First-principles data

monoclinic ordered Sn0.5Si0.5O2 (space group C2/m) by GGA-PBEsol -> ΔE_f -2.1 eV atom⁻¹
CsKGe2Cl6 (space group P4/mmm) by PET-OMat-S+D3(BJ) (machine-learned potential) -> ΔE_f -1.6 eV atom⁻¹
KLiCu2Te2 (space group P-3m1) by PET-OMAD-S (machine-learned potential) -> ΔE_f -0.5 eV atom⁻¹
RuPtNi4Si6 (space group I-42m) by LDA -> ΔE_f -0.4 eV atom⁻¹
trigonal gallium tantalate (space group P3121) by GGA-PBEsol (remark: doubtful: it includes the strain energy of another functional's geometry) -> ΔE_f -2.2 eV atom⁻¹
cubic Mn3IrN (space group Pm-3m) by GGA-PBE (remark: doubtful: it includes the strain energy of another functional's geometry) -> ΔE_f -0.1 eV atom⁻¹
monoclinic HfTiWSi6 (space group P2) by LDA (remark: doubtful: it includes the strain energy of another functional's geometry) -> ΔE_f -0.5 eV atom⁻¹
trigonal ordered Mg0.5Cd0.25Zn0.25Te (space group P3m1), 30% unlike-species pairs, P3m1 ordering by LDA -> ΔE_f -0.6 eV atom⁻¹
cubic FeCoNi2 (space group F-43m) by GGA-PBE -> ΔE_f 0.0 eV atom⁻¹
tetragonal ordered PbZr0.5Ti0.5O3 (space group I4mm) by r²SCAN+rVV10 -> ΔE_f -2.7 eV atom⁻¹
Lu2RuCoC2 (space group Pmmm) by GGA-PBE -> ΔE_f -0.3 eV atom⁻¹
trigonal Sc2YN3 (space group P-3m1) by r²SCAN (remark: doubtful: it includes the strain energy of another functional's geometry) -> ΔE_f -2.1 eV atom⁻¹
tetragonal KBaI3 (space group P4/mbm) by PW91 -> ΔE_f -1.9 eV atom⁻¹
hexagonal HfMnB (space group P-62m) by optB88-vdW -> ΔE_f -0.6 eV atom⁻¹
Hf2ZrTiS8 (space group I-42m) by GGA-PBE -> ΔE_f -1.3 eV atom⁻¹
orthorhombic YGaTe2H2 (space group Pmm2) by GGA-PBE (remark: doubtful: it includes the strain energy of another functional's geometry) -> ΔE_f -0.4 eV atom⁻¹